First-principles data

Compound, Space group, System, Functional, Remark, Result
ordered Ge0.5Sn0.5Si2N4, P1, "Ga replacing Si (GaSi) (site 4 of 4), 1 in 8", GGA-PBEsol, -, total magnetization of the cell 0.999 Bohr magnetons; highest spin moment of any atom 0.119 Bohr magnetons
Si6CN7, Pm, close pair, GGA-PBEsol, doubtful, total magnetization of the cell 2 Bohr magnetons
SnGeSi, P3m1, "P substituting for Si (site 2 of 4), 1 in 12", GGA-PBEsol, doubtful, total magnetization of the cell 0.333 Bohr magnetons; highest spin moment of any atom 0.012 Bohr magnetons
tantala, Cmmm, "Zr replacing Ta (ZrTa), 25% Zr", GGA-PBEsol, doubtful, total magnetization of the cell 0.932 Bohr magnetons
HfNa2O4Zn, C2/m, "La replacing Hf (LaHf), 25% La", GGA-PBEsol, doubtful, total magnetization of the cell 0.345 Bohr magnetons; highest spin moment of any atom 0.062 Bohr magnetons
hafnia, P42/nmc, "Y replacing Hf (YHf), 1 in 8", GGA-PBEsol, -, total magnetization of the cell 0.986 Bohr magnetons; highest spin moment of any atom 0.067 Bohr magnetons
indium germanate, Fd-3m, "Mg replacing In (MgIn), 1 in 8", GGA-PBEsol, -, total magnetization of the cell 0.997 Bohr magnetons; highest spin moment of any atom 0.070 Bohr magnetons
GaIn2N3, P63mc, "C replacing N (CN) (next to 1 Ga and 3 In), 16.7% C", MS2, doubtful, total magnetization of the cell 0.240 Bohr magnetons; highest spin moment of any atom 0.076 Bohr magnetons
SrTiO3, R3m, "V substituting for Ti, 25% V", GGA-PBEsol, "doubtful: the moment doesn't fit the electron count, so bands are partly filled on this k-mesh", total magnetization of the cell 0.725 Bohr magnetons; highest spin moment of any atom 0.409 Bohr magnetons
ferroelectric lithium niobate, R3c, "neutral Li vacancy (VLi), 40-atom cell", GGA-PBEsol, -, total magnetization of the cell 0.999 Bohr magnetons; highest spin moment of any atom 0.093 Bohr magnetons
K3NbO8, I-42m, "Ca replacing K (CaK) (12-fold site), 16.7% Ca", LDA, -, total magnetization of the cell 1 Bohr magnetons; highest spin moment of any atom 0.223 Bohr magnetons
cubic perovskite RbMnF3, Pm-3m, "Ga substituting for Mn, 1 in 8", LDA+U, -, total magnetization of the cell 4.001 Bohr magnetons; highest spin moment of any atom 4.622 Bohr magnetons
Mg3Se5TeZn3, P31m, "Sb replacing Se (SbSe) (next to 1 Mg and 3 Zn), 20% Sb", r²SCAN, "doubtful: the moment doesn't fit the electron count, so bands are partly filled on this k-mesh", total magnetization of the cell 0.571 Bohr magnetons; highest spin moment of any atom 0.127 Bohr magnetons
cubic strontium fluoride, -, "In replacing Sr (InSr), 1 in 8", mBJ, -, total magnetization of the cell 1 Bohr magnetons; highest spin moment of any atom 0.734 Bohr magnetons
Ba4O10PtTi2, Cmce, "neutral interstitial H atom (H_i), 34-atom cell", GGA-PBEsol, -, total magnetization of the cell 1 Bohr magnetons; highest spin moment of any atom 0.408 Bohr magnetons
ordered Sc0.5Al0.5N, Cm, "Ti replacing Sc (TiSc) (site 3 of 3), 1 in 6", GGA-PBE, "doubtful: the moment doesn't fit the electron count, so bands are partly filled on this k-mesh", total magnetization of the cell 0.889 Bohr magnetons; highest spin moment of any atom 0.311 Bohr magnetons
HfZr2TiO8, C222, "N substituting for O (next to 1 Hf and 2 Zr), 12.5% N", PBEsol+U, -, total magnetization of the cell 1 Bohr magnetons; highest spin moment of any atom 0.582 Bohr magnetons
α-PbO2-type germania, -, "Ag replacing Ge (AgGe), 25% Ag", GGA-PBEsol, "doubtful: the moment doesn't fit the electron count, so bands are partly filled on this k-mesh", total magnetization of the cell 0.757 Bohr magnetons; highest spin moment of any atom 0.266 Bohr magnetons
AsGa5InP5, P3m1, "Ti replacing Ga (TiGa) (site 4 of 5), 20% Ti", r²SCAN, -, total magnetization of the cell 1 Bohr magnetons; highest spin moment of any atom 0.703 Bohr magnetons
manganese chromite, I41md, "Sn replacing Cr (SnCr), 1 in 8", vdW-DF-cx, "doubtful: the moment doesn't fit the electron count, so bands are partly filled on this k-mesh", total magnetization of the cell 3.377 Bohr magnetons; highest spin moment of any atom 4.224 Bohr magnetons
coesite (silica), -, "Al replacing Si (AlSi) (site 1 of 2), 1 in 8", r²SCAN, -, total magnetization of the cell 1 Bohr magnetons; highest spin moment of any atom 0.194 Bohr magnetons
sodium octafluoroprotactinate(V), I4/mmm, "Ba replacing Na (BaNa) (site 1 of 2), 1 in 6", r2SCAN+D3(BJ)-ATM, -, total magnetization of the cell 1 Bohr magnetons; highest spin moment of any atom 0.456 Bohr magnetons
CaO3Sr2, P-3m1, "H replacing O (HO) (next to 3 Ca and 3 Sr), under -2.4% of biaxial strain in the (0001) plane ({111} on the underlying cubic axes), 1 in 12", r²SCAN, doubtful, total magnetization of the cell 0.000 Bohr magnetons; highest spin moment of any atom 0.000 Bohr magnetons
AlNbO4, I-4m2, "neutral Al-on-Nb antisite, 30-atom cell", GGA-PBEsol, -, total magnetization of the cell 2 Bohr magnetons; highest spin moment of any atom 0.301 Bohr magnetons
BiSb3Se3Te3, Cm, "neutral Sb vacancy (site 1 of 3), 30-atom cell", LDA, doubtful, total magnetization of the cell 0.000 Bohr magnetons; highest spin moment of any atom 0.000 Bohr magnetons
chalcopyrite As2BeSi, I-42d, "neutral As vacancy (VAs), 32-atom cell", GGA-PBEsol, -, total magnetization of the cell 0.926 Bohr magnetons; highest spin moment of any atom 0.104 Bohr magnetons
trigonal Se, P3221, "Bi substituting for Se, under +1.6% of biaxial strain in the (0001) plane, 1 in 27", GGA-PBEsol, doubtful, total magnetization of the cell 0.160 Bohr magnetons; highest spin moment of any atom 0.028 Bohr magnetons
NaNCO, R3m, "neutral N vacancy, 52-atom cell", r2SCAN+D4, -, total magnetization of the cell 1 Bohr magnetons; highest spin moment of any atom 0.176 Bohr magnetons
ordered MoS1.75Se0.25, Pm, "Re replacing Mo (ReMo) (site 3 of 4), 1 in 8", PBE+D3(BJ), doubtful, total magnetization of the cell 0.143 Bohr magnetons; highest spin moment of any atom 0.055 Bohr magnetons
PtSiTi, F-43m, "neutral interstitial Li atom (Li_i), 24-atom cell", WC, doubtful, total magnetization of the cell 0.343 Bohr magnetons; highest spin moment of any atom 0.047 Bohr magnetons
perovskite CMgNi3, -, "neutral C vacancy (VC), 35-atom cell", GGA-PBE, doubtful, total magnetization of the cell 2.486 Bohr magnetons
hafnium trisulfide, -, "As replacing S (AsS) (4-fold site) in a sheet, 8.33% As", HSE06, doubtful, total magnetization of the cell 0.111 Bohr magnetons; highest spin moment of any atom 0.030 Bohr magnetons